DFT results

## GaAl₂N₃ (space group Cmc2₁), sulfur substituting for nitrogen (S_N) (next to 2 Al and 2 Ga), 1 out of 18
LDA results
remark: doubtful: it includes the strain energy of another functional's geometry
energy of substitution: 4.02 eV

## Ga₄Se₃S (space group P3m1), phosphorus substituting for selenium (P_Se) (site 2 of 3), 1 out of 12
PET-OMat-S+D3(BJ) (machine-learned potential) results
energy of substitution: 1.35 eV

## Ni₃Cu₃Al₂ (space group P-4m2), palladium substituting for nickel (Pd_Ni) (site 2 of 3), 1 out of 12
MACE-MPA-0 (machine-learned potential) results
energy of substitution: -0.22 eV

## ZrSnS₂Se₂ (space group P2/m), phosphorus substituting for selenium (P_Se), 1 out of 8
r²SCAN+D3(BJ) results
energy of substitution: 2.05 eV

## LaNiZn (space group P31m), copper substituting for nickel (Cu_Ni) (6-fold site), 1 out of 9
AM05 results
remark: doubtful: it includes the strain energy of another functional's geometry
energy of substitution: 0.25 eV

## SnSi₂N₄ (space group P2₁/m), boron substituting for silicon (B_Si) (site 2 of 2), 1 out of 8
PET-OMat-S (machine-learned potential) results
energy of substitution: 2.77 eV

## W₂S₃Se (space group P3m1), tellurium substituting for sulfur (Te_S) (site 3 of 3), 1 out of 12
optB88-vdW results
remark: doubtful: it includes the strain energy of another functional's geometry
energy of substitution: 1.80 eV

## Ge₃Si₃N₈ (space group P-6), aluminum substituting for germanium (Al_Ge), 1 out of 6
PET-OMat-S+D3(BJ) (machine-learned potential) results
energy of substitution: -1.46 eV

## InGaAlAs₃ (space group Pmm2), germanium substituting for aluminum (Ge_Al), 1 out of 4
LDA results
remark: doubtful
energy of substitution: 1.50 eV

## InGaN₂ (space group Cm), phosphorus substituting for nitrogen (P_N) (site 6 of 6), 1 out of 18
PET-OMat-S (machine-learned potential) results
energy of substitution: 1.25 eV

## Hf₂Mn (space group Fd-3m), cobalt substituting for manganese (Co_Mn), 1 out of 8
PBEsol results
energy of substitution: -0.51 eV

## Mg₃Au (space group P6₃/mmc), copper substituting for magnesium (Cu_Mg) (11-fold site), -0.8% (0001) epitaxial strain, dopant fraction 1/24
PBE results
energy of substitution: 0.03 eV